Q: What does r2SCAN-D4//ωB97X-D3(BJ) give for gaseous Ru(OMe) (name: methoxoruthenium) (remark: not checked against measurements; a ground state's spin is unsure)?
A: The EA_adiab is 0.99 eV and the first VDE of the corresponding monoanion is 1.16 eV.

Task: estimate the DFT (r2SCAN) result for magnesium- and silicon-codoped wurtzite AlN, with 16.7% and 16.7% of cation sites occupied, respectively ((0001) film, -2% epitaxial strain, one Al32Mg8Si8N48 SQS supercell) (remark: not checked against measurements).
Answer: open-circuit longitudinal sound velocity along the c axis 11.17 km s⁻¹

Q: What does CCSD(T)//ωB97X-D3(BJ) give for the gas-phase dissociative ionization e⁻ + PClBr2 → PBr2 + Cl⁺ + 2 e⁻ (remark: not checked against measurements)?
A: The minimum energy thermochemically required for the reaction at 0 K is 16.05 eV.

Q: What does r2SCAN+rVV10//rev-vdW-DF2 give for the reaction CHCO* → CHC* + O* on Rh(211) (remark: not checked against measurements; the slab's lower magnetic state isn't used)?
A: The ΔrE for separately adsorbed species is -0.32 eV.

Q: What does rev-vdW-DF2 give for an adlayer of CH3 on Si-terminated NiSi2(111) (1.15 nm² cell)?
A: The surface work function at 0.9 adsorbates/nm² is 4.59 eV, the mean Bader charge per adsorbate at 0.9 per nm² is -0.62 e, the surface work function at 3.5 adsorbates/nm² is 4.28 eV, the mean Bader charge per adsorbate at 3.5 per nm² is -0.63 e, the surface work function at 5.2 adsorbates/nm² is 4.17 eV and the mean Bader charge per adsorbate at 5.2 per nm² is -0.63 e.

Q: What does rev-vdW-DF2 give for the reaction WCl2* → WCl* + Cl* on Si-terminated tetragonal WSi2(112) (remark: this method puts whole depositions too far uphill)?
A: The ΔrE for separately adsorbed species is -0.38 eV.

Q: What does r2SCAN+rVV10 give for one Rh atom on defect-free freestanding single-layer GaSe (adsorbed state, 64-atom supercell of the sheet)?
A: The HOMO level, with the atom-side vacuum level as zero is -5.56 eV and the energy of the lowest unoccupied state referenced to the atom-side vacuum level is -4.41 eV.

Task: estimate the rev-vdW-DF2 result for SiH3SiH2* → SiH3* + SiH2* on Co/Si-terminated CoSi(100) with 12.8 Si/nm² preadsorbed (simulation cell of 1.17 nm² in the surface plane) (remark: this method missed its lab check on clean surfaces' barriers).
Answer: intrinsic activation energy of the surface step, from the adsorbed reactant 0.99 eV, Ea of the reverse step, with the products adsorbed apart as the reference 1.20 eV and ETS(covered) − ETS(clean), both relative to the gas phase 2.45 eV

Task: estimate the LAK + Landauer transport result for the (11-24)[1-100] symmetric tilt grain boundary of hcp Re (remark: the same calculation in r2SCAN missed its lab check).
Answer: area-normalized resistance 1.19 fΩ m², average probability of electron reflection 60.2 % and ballistic Landauer conductance per unit area 0.5063 ×10¹⁵ S/m²

Task: estimate the RPBE on rescaled r2SCAN geometries result for Cl trapped at a vacancy of Al in AuAl2 (Fm-3m) (Cl next to 4 Au and 6 Al, including the vacancy's formation, Cl taken from HCl with release of H2, removed Al referred to the pure element) (remark: not checked against measurements).
Answer: solution energy E_sol excluding zero-point energy 2.89 eV and E_sol incl. r2SCAN ZPE 2.87 eV

Q: What does r2SCAN with semicore states give for the 24 In atoms in InGaZnO4 (amorphous, quench rate = 270 K/ps) (sample 3, generated by quenching, no defect introduced) (remark: such values missed their lab check, which had only other elements; a learned potential made the glass)?
A: The mean absolute ¹¹⁵In quadrupolar coupling constant C_Q over all sites is 242 MHz, the mean absolute ¹¹⁵In quadrupolar coupling constant C_Q over the 12 sites coordinated by 5 O atoms is 271 MHz and the mean absolute ¹¹⁵In quadrupolar coupling constant C_Q over the 12 sites coordinated by 6 O atoms is 213 MHz.

Task: estimate the B3LYP-D4/C-PCM with 12 explicit outer waters result for the [Sn(H3SiO4)(H2O)3]⁺ cation in water (seesaw, singlet, ligand bound by 1 O, protonated at O ×3; ligand, in any protonation state: silicate).
Answer: average Sn–O bond distance to the ligand 2.057 Å, average tin–water bond length 2.455 Å, no. of H-bonds donated to outer H₂O 9 and number of hydrogen bonds donated to the solute by outer-shell water molecules 4

Q: What does r2SCAN with semicore states give for an O atom (bonded to 2 In and 1 Zn at 1.88 to 2.14 Å) in amorphous In-Ga-Zn oxide (In:Ga:Zn = 4:2:3) (defect-free, quenched sample 5) (remark: such values missed their lab check; a learned potential made the glass)?
A: The electric quadrupole coupling constant C_Q of the O-17 nucleus is 4.90 MHz.

Task: estimate the DFT (r2SCAN) result for a Si dangling bond (backed by three N) with Sb in place of the Si near the interface of SiO2 on Si3N4 (6.8 Å into the amorphous Si3N4 from interface 1) (remark: one site in one model; the defect moves or rebonds away from this site; the same calculation in HSE06 missed its lab check).
Answer: E(0/-2) − EV, with EV of amorphous Si3N4 2.13 eV

Q: What does RPBE ΔSCF on r2SCAN+rVV10 geometries give for an F atom (bonded to Ta of the surface; one of 2 alike) of reacted octafluorocyclobutane (split into C4F6 (on Ta) and 2 × F (on Ta)) on clean, distorted cubic TaN(100) surface (surface coverage 0.65 nm⁻²) (remark: its lab check passed, but had no case like this; the thin slab distorts; the surface is metastable, as it has a lower form; the slab is probably too thin, so it may be 0.4 eV off; other products may be lower)?
A: The F 1s core-level binding energy (CLBE, Fermi-level reference, aligned to one measured peak) is 684.33 eV.

Task: estimate the r2SCAN+rVV10 result for the reaction AlCl3(g) → AlCl2* + Cl* (dissociative adsorption; AlCl2 goes to the Si atom and Cl to the C atom) at an atom of a step's edge and a top atom bonded to it (bare Si and bare C) on otherwise H-covered 4H-SiC(000-1) with bilayer steps (2.62 nm² cell) (remark: not checked against measurements).
Answer: adsorption energy prior to reaction, negative for binding -3.32 eV and E_rxn (product vs. separated reactants) -0.98 eV

Q: What does r2SCAN with half a core hole give for an O atom (neighbours In at 2.08 Å (which has 5 O), In at 2.19 Å (5 O), In at 2.21 Å (5 O), In at 2.27 Å (5 O)) in non-crystalline In–Ga–Zn oxide with [In]:[Ga]:[Zn] = 10:1:1 (quenched structure 1, no defects, broadening of 1 eV, energy axis shifted so the ZnO peak matches experiment) (remark: not checked against measurements; a learned potential made the glass)?
A: The O K-edge XANES peak height (absolute cross section, peak 1 of 2) is 1.14 Mb and the O K-edge absorption cross section at the 2nd of 2 peaks is 1.02 Mb.

Task: estimate the CCSD(T)//ωB97X-D3(BJ) result for the electron-attachment-induced fragmentation of vapor-phase RhCl(NH2) into Rh(NH2)⁻ and neutral Cl (remark: not checked against measurements; a ground state's spin is unsure).
Answer: minimum energy thermochemically required for the reaction at 0 K 2.57 eV

Task: estimate the DD-PBE0 on HSE06 geometries result for a Si_Hf center in hafnium zirconate (Pc) (polar orthorhombic phase, Hf and Zr in alternate (001) planes, charge -1, spin 1/2, about C1 symmetry, nucleus: O with 2 Zr at 2.08 to 2.13 Å and 1 Hf at 2.15 Å, 2.64 Å from the atom with the most spin).
Answer: ¹⁷O hyperfine coupling (Axx + Ayy + Azz)/3 -44.2 MHz, ¹⁷O dipolar hyperfine coupling T (A∥ = a_iso + 2T) -4.24 MHz, ¹⁷O quadrupole coupling constant -1.07 MHz and local spin population from Voronoi analysis 0.047 electrons

Task: estimate the r2SCAN+rVV10 result for an inhibitor layer of chlorotrimethylsilane (bound by SiMe3Cl → SiC3H9* + Cl*) on clean (100) surface of TiN (grafting density 0.6 molecules/nm², 1.78 nm² simulation cell) (remark: its electronic state is in doubt).
Answer: surface work function 3.66 eV

Q: What does harmonic transition-state theory on r2SCAN+rVV10//rev-vdW-DF2 give for the dissociation of adsorbed CH3O into adsorbed CH3 and O on the Al/Rh-terminated RhAl(110) surface (remark: the same calculation in rev-vdW-DF2 missed its lab check on barriers)?
A: The log10 of the rate constant of the forward reaction in s⁻¹ at 200 °C is -0.5, the log10 of the rate constant of the forward reaction in s⁻¹ at 300 °C is 1.9, the log10 of the rate constant of the forward reaction in s⁻¹ at 400 °C is 3.5 and the log10(k_rev/s⁻¹) at 300 °C, per site at unit coverages is -2.8.

Task: estimate the harmonic transition-state theory on r2SCAN+rVV10//rev-vdW-DF2 result for the Langmuir–Hinshelwood step cyclo[CCH2CH2CHCCH2CH2CH](a) + O(a) → cyclo[CCH2CH2CHCCHCH2CH](a) + OH(a) over Ir(111) (remark: the same calculation in rev-vdW-DF2 missed its lab check on barriers).
Answer: log10 of the forward rate coefficient in s⁻¹ per surface site at 200 °C, for unit coverages of the reactants 0.8, log10 of the forward rate coefficient in s⁻¹ per surface site at 300 °C, for unit coverages of the reactants 2.9, log10 of the forward rate coefficient in s⁻¹ per surface site at 400 °C, for unit coverages of the reactants 4.5 and log10(k_rev/s⁻¹) at 300 °C, per site at unit coverages 1.6

Task: estimate the a collision-limit estimate on CCSD(T)//PBE0-D3(BJ) result for the gas-phase reaction W(SiMe3)F5 → WF5 + SiMe3 (remark: not checked against measurements).
Answer: log10 of the upper-bound first-order rate constant (s⁻¹) in the high-pressure limit at 200 °C -1.3, log10 of the upper-bound first-order rate constant (s⁻¹) in the high-pressure limit at 300 °C 2.4 and log10 of the upper-bound first-order rate constant (s⁻¹) in the high-pressure limit at 400 °C 5.0

Task: estimate the PBE0-D3(BJ) on r2SCAN+rVV10 geometries result for the reaction Si-N + H2O → Si-OH + H-N of one molecule with one Si-N bond in amorphous SiOCN with 11% H (modelled as Si40O40N18C10H14) (at one 1.73 Å bond picked for a low transition state, with the attacked Si bonded to 2 O, 1 N and 1 C, and the leaving N to 3 Si at angles of 107° and 135° to the bond) (remark: the glass is a bond-switching model; the attacked bond doesn't fully break).
Answer: theoretical Eg(Γ) at the transition state 6.53 eV and theoretical zone-center band gap of the reacted supercell 6.62 eV